{"formula": "Al1 O3 Ti1", "sg": "R-3, rhombohedral", "case": "under biaxial strain of +1% in the (0001) plane, other dimensions fixed", "xc": "GGA-PBEsol", "magnetic moment [μB/atom]": 0.2}
{"formula": "Fe1 Ga2 Te4", "sg": "P-42m, tetragonal", "case": "uniaxial [001] strain of -1.2%", "xc": "HISS", "remark": "not the ground state", "magnetic moment [μB/atom]": 0.6}
{"formula": "Al2 Eu1 Ga1 Si1", "sg": "I4mm, tetragonal", "xc": "LDA+U", "magnetic moment [μB/atom]": 1.4}
{"formula": "Ni2Co3Pd", "sg": "P-6m2", "case": "-0.5% biaxial strain in the (11-20) plane", "xc": "vdW-DF-C09", "magnetic moment [μB/atom]": 1.1}
{"formula": "Cu1 Fe1 Zn6", "sg": "P4/mmm, tetragonal", "xc": "HSE", "remark": "not the ground state", "magnetic moment [μB/atom]": 0.3}
{"formula": "Co2 Mo3 Ni1", "sg": "P-6m2, hexagonal", "case": "in the Mo3Ru2Ni lattice", "xc": "HSE", "remark": "doubtful", "magnetic moment [μB/atom]": 0.6}
{"formula": "Bi1 Dy2 Pt2 Sb1", "sg": "P-4m2, tetragonal", "xc": "GGA-PBEsol", "magnetic moment [μB/atom]": 1.6}
{"formula": "Cr1 Cu2 O4 Sc1", "sg": "P2/m, monoclinic", "case": "in the Cu2CrGaO4 lattice", "xc": "GGA-PBEsol", "magnetic moment [μB/atom]": 0.0}
{"formula": "Ag1 Al2 Co2", "sg": "C2/m, monoclinic", "xc": "PBEsol+SOC", "magnetic moment [μB/atom]": 0.5}
{"formula": "C1 Cr1 Fe2 Sn1", "sg": "P4/mmm, tetragonal", "case": "+3% strain along [001], no Poisson relaxation", "xc": "r²SCAN", "magnetic moment [μB/atom]": 1.4}
{"formula": "Au3 Cu1 Ni6 Zn2", "sg": "C2/m, monoclinic", "xc": "LDA", "magnetic moment [μB/atom]": 0.0}
{"formula": "Co1 Cu2 N1 Pd1", "sg": "P4/mmm, tetragonal", "case": "(001) plane strained biaxially by -1.5%", "xc": "AM05", "magnetic moment [μB/atom]": 0.3}
{"formula": "TiCoGe", "sg": "P-62m", "case": "-1.2% uniaxial strain along [11-20]", "xc": "optB88-vdW", "magnetic moment [μB/atom]": 0.1}
{"formula": "gamma′-trinickel aluminide", "case": "uniaxial [001] strain of +1%", "xc": "LDA+SOC", "magnetic moment [μB/atom]": 0.1, "lab value": "unstrained Ni3Al (Pm-3m): saturation moment per atom 0.0563 μB (magnetization measurement)"}
{"formula": "Ga2 Ta1 Ti4 V1", "sg": "I4/mmm, tetragonal", "case": "(001) plane strained biaxially by -2%", "xc": "r²SCAN", "magnetic moment [μB/atom]": 0.1}
{"formula": "Co3 Mo1", "sg": "P63/mmc, hexagonal", "case": "in the MoRh3 lattice", "xc": "OFR2", "magnetic moment [μB/atom]": 0.5}
{"formula": "Na2AuCoO4", "sg": "Cm", "case": "+0.75% biaxial strain in the (100) plane", "xc": "HSE12s", "magnetic moment [μB/atom]": 0.0}
{"formula": "Cu2CoCrO4", "sg": "C2/m", "case": "+2.4% biaxial strain in the (001) plane, other dimensions held", "xc": "HISS", "magnetic moment [μB/atom]": 0.0}
{"formula": "Sc2CoIn", "sg": "P4/mmm", "case": "-1% biaxial strain in the (100) plane", "xc": "v2-sregTM", "magnetic moment [μB/atom]": 0.2}
{"formula": "Br5 Ca1 Cl1 Re1", "sg": "P1, triclinic", "xc": "rVV10", "remark": "not the ground state", "magnetic moment [μB/atom]": 0.4}
{"formula": "Co2 Sb2 V1 W1", "sg": "P-4m2, tetragonal", "xc": "rSCAN", "magnetic moment [μB/atom]": 0.5}
{"formula": "Mn1 Pb1 Y1", "sg": "P63/mmc, hexagonal", "case": "in the ScMnPb lattice", "xc": "HISS", "magnetic moment [μB/atom]": 1.5}
{"formula": "Fe2Cu3", "sg": "I4/mmm", "xc": "GGA-PBEsol", "magnetic moment [μB/atom]": 1.0}
{"formula": "NiCd3O4", "sg": "Pmmm", "xc": "MS-PBEl", "magnetic moment [μB/atom]": 0.0}